Calculated properties

Within LAK, SrCrF4 in I4/mcm (spins ferromagnetic) (remark: doubtful: it includes the strain energy of another functional's geometry) is found to have a formation energy of -3.6 eV per atom.
Within GGA-PBEsol, Pb₃C in Cmme, #67 is found to have a formation energy of 0.9 eV per atom.
Mn₃Fe₃Pt₂Ni₂ in P4mm, #99 was studied in GGA-PBEsol, where its formation energy equals 0.0 eV per atom.
Within PBEsol+DMFT, AuMnS₂ in C2/c, #15 (keeping the AuCoS₂ lattice) is found to have a largest lasting moment of a d shell in the paramagnet of 2.207 μB and a largest instantaneous moment of a d shell of 2.643 μB.
PbMgAsO₄F in C2/c, #15 was studied in SevenNet-0 (machine-learned potential) (remark: without LO-TO splitting), where its highest zone-center phonon equals 789 cm⁻¹.
Within HSE, Ti₃Nb₂V₂ in C2/m, #12 is found to have a density of states within about 0.2 eV of the Fermi level of 0.805 states/eV per atom.
Within GW (G0W0@HSE06), indium telluride chloride (InTeCl) in C2/m, #12 (remark: doubtful: the cells may differ in a second way, such as a distortion that only some of them made, so their differences needn't come from the stated change) is found to have a calculated band gap of 2.7 eV.
Within MACE-MPA-0 (machine-learned potential), YAl₃O₆ in R-3, #148 (remark: without LO-TO splitting) is found to have a highest zone-center phonon of 689 cm⁻¹.
Within mTASK, Ga₄Al₃Sb₂As₅ in R3m, #160 is found to have a calculated band gap of 0.7 eV.
Within r²SCAN, NiPd4Se in C2/m is found to have a volume of 15 Å³ per atom.
Within PET-OMat-S (machine-learned potential), TaMoIrRh in Pmmm, #47 is found to have a formation energy of -0.4 eV per atom.
LiPbTeF in P4/nmm, #129 was studied in SevenNet-l3i5 (machine-learned potential), where its volume equals 22 Å³ per atom.
Pt2S3Te in P3m1 was studied in r²SCAN+D3(BJ), where its bulk modulus equals 47 GPa.
BaMg₃O₄ in Cmmm, #65 was studied in mBEEF, where its volume equals 12 Å³ per atom.
In2AsP in P4/mmm (+1.5% shear strain between [001] and [110]) was studied in HSE, where its density of states within about 0.2 eV of the Fermi level equals 0.428 states/eV per atom.
Within GGA-PBEsol, CePt₂Al₂ in P4/nmm, #129 is found to have a magnetic moment of 0.1 μB per atom.
Within SevenNet-l3i5 (machine-learned potential), Zn₅Se₄Te in P3m1, #156 is found to have a formation energy of -0.6 eV per atom.
RbAlI₄O₁₂ in C2, #5 was studied in SOGGA (remark: doubtful), where its electron effective mass equals 2.73 electron masses.
Ba2Ca2SbBiS in I4mm was studied in SOGGA, where its electron effective mass equals 0.14 electron masses.
Within r²SCAN+D3(BJ), C12H8AgN5O3 in C2 is found to have a shortest distance from H to its first shell of neighbours of 1.080 Å and a longest distance from H to its first shell of neighbours of 1.083 Å.
Within DFT-LDA, AuCu3-type YTl₃ in Pm-3m, #221 (remark: doubtful) is found to have a density of states within about 0.2 eV of the Fermi level of 0.473 states/eV per atom.
Within revPBE0, Rb₂KNb₃O₉ in P3m1, #156 (under an applied pressure of 3 GPa) is found to have a calculated smallest direct gap of 4.883 eV and a median energy of the optical transitions of 9.739 eV.
K₂MnFCl₄ in P4/mmm, #123 was studied in GGA-PBEsol, where its magnetic moment equals 0.5 μB per atom.
Ti₄PbSn in P-6m2, #187 was studied in r²SCAN, where its density equals 7.699 g/cm³, its mean distance to the nearest neighbour equals 2.765 Å, its lattice constant a equals 4.771 Å, its lattice constant c equals 5.660 Å and its mean distance from the Pb site to its 11 nearest neighbours equals 2.961 Å.